- SrTiO$_3$ (amorphous), reaction Sr-O + H2 → Sr-H + H-O of one molecule with one Sr-O bond, site picked for a low product: 2.47 Å bond, attacked Sr coordinated by 8 O, leaving O coordinated by 1 Ti and 2 Sr at 102°, 117° to the bond: r2SCAN+rVV10 (remark: a learned potential made the glass; other bonds change too; reducing the cations instead may be far more favourable; the attacked bond doesn't fully break) zero-point correction to the reaction energy (from the free gas and the empty glass) 0.22 eV
- β-Si$_3$N$_4$(0001) with a mixed termination of 6.0 NH$_2$ nm⁻² and 6.0 NH nm⁻², etch step (*N)2(*NH)ZrF + HCl(g) → (*N)2ZrClF···*NH2 (HCl adding across the Zr-N back bond (to *NH); Zr in place of the reacting Si atom; the site also has a dative bond to *NH), in-plane cell area of 1.50 nm²: r2SCAN+rVV10 zero-point correction to the reaction energy (from the separated reactants to the product) 0.19 eV
- amorphous Zn2SiO4, reaction Si-O + HCl → Si-Cl + H-O of one molecule with one Si-O bond, at one 1.61 Å bond picked for a low transition state, with the attacked Si bonded to 4 O, and the leaving O to 1 Si and 2 Zn at angles of 100° and 163° to the bond: r2SCAN+rVV10 (remark: a learned potential made the glass; other bonds change too; the molecule splits at another bond first) zero-point correction to the reaction energy (from the free gas and the empty glass) 0.16 eV
- α-cristobalite SiO2(101) with 4.9 single silanols per nm², reaction O-GaEt2* + OH → O-GaEt(OH)* + Et (ligand's substitution by a radical; following O-H* + GaEt3 → O-GaEt2* + C2H6; the grafted Ga is bonded to one O and one OH of the surface), 1.63 nm² cell: r2SCAN+rVV10 zero-point correction to the reaction energy (from the separated reactants to the separated products) -0.02 eV
- monoclinic ZrO$_2$(001) surface bearing 7.5 bridging OH groups per nm², etch step *Zr + *OH + HCl(g) + H2O(g) → *Zr-Cl + H2O(g) + H2O(g) (HCl turning OH into H2O, with H2O as the proton's relay), in-plane cell area of 1.07 nm²: r2SCAN+rVV10 zero-point correction to the reaction energy (from the separated reactants to the separated products) 0.05 eV
- Ge(111), with one Br on each top Ge atom, etch step (*Ge)2GeBr2 → the surface without it + GeBr2(g) (GeBr2 leaving; once the site has reacted with 1 HBr), 1.25 nm² cell: r2SCAN+rVV10 (remark: includes the relief of any strain from the step before; includes the strain of a crowded layer) zero-point correction to the reaction energy (to the separated products) -0.07 eV
- Si$_{0.5}$Ge$_{0.5}$(100)(2×1) with two F per dimer (one on each atom), etch step H(g) → H (on the site's neighbour Ge), with the surface's Ge-Ge parted (the first reaction of H• near the Si-Ge back bond of (*Ge)(*GeF)(*Si)SiF), near the site: one Ge that starts bonded to Si at 2.39, Ge at 2.44, Ge at 2.44 and Ge at 2.45 Å, 1.22 nm² cell: r2SCAN+rVV10 (remark: one random arrangement of the alloy) zero-point correction to the reaction energy (from the separated reactants to the product) 0.18 eV
- a-HfO$_2$ with an areal fluorine density of 6.7×10¹⁴ cm⁻², etch step *HfF4 + HF(g) → *HfF4-F + H (on 1 O), where F is shared with Hf (HF splitting its H-F bond), initial Hf site coordination: 3 O at 1.96/2.03/2.03 Å + 4 F at 2.16/2.18/2.25/2.43 Å, A$_{cell}$ = 1.19 nm²: r2SCAN+rVV10 (remark: one patch of a glass that a learned potential made; one site of one small amorphous model; other bonds change too; the product isn't quite the equation's; the surface is metastable, as it has a lower form) zero-point correction to the reaction energy (from the separated reactants to the product) 0.12 eV
- GeS$_2$ (amorphous), reaction S-S + HCl → S-Cl + H-S of one molecule with one S-S bond, d(S–S) = 2.06 Å for a single typical bond, attacked S: 1 S, 1 Ge, leaving S: 1 S, 1 Ge, 100° to the bond: r2SCAN+rVV10 (remark: a learned potential made the glass; the molecule splits at another bond first) zero-point correction to the reaction energy (from the free gas and the empty glass) 0.07 eV
- H-terminated Si(110) (one H per surface Si atom), etch step (*Si)(*SiH)2Si• + SF4(g) → (*Si)(*SiH)2SiF + SF3(g) (the dangling bond taking F from SF4), in-plane cell area of 1.25 nm²: r2SCAN+rVV10 (remark: a structure isn't fully relaxed) zero-point correction to the reaction energy (from the separated reactants to the separated products) -0.04 eV
- AlN(10$\bar{1}$0) terminated by Al–NH$_2$ and N–H groups (one per surface Al and N, respectively), reaction N-H* + AlH3(NMe3) → N-AlH2(NMe3)* + H2 (first ligand exchange), simulation cell of area 0.93 nm²: r2SCAN+rVV10 (remark: other bonds change too) zero-point correction to the reaction energy (from the separated reactants to the separated products) -0.15 eV
- fluorinated wurtzite ZnO(0001), with 5.6 bridging F per nm², etch step *ZnF + HCl(g) → *ZnF-Cl + H (on 1 F), where Cl is shared with Zn (HCl splitting its H-Cl bond), at a site with one Zn that starts bonded to O at 1.93, O at 1.93, O at 1.94 and F at 2.07 Å, 1.08 nm² cell: r2SCAN+rVV10 (remark: the polar slab has an unscreened field) zero-point correction to the reaction energy (from the separated reactants to the product) 0.12 eV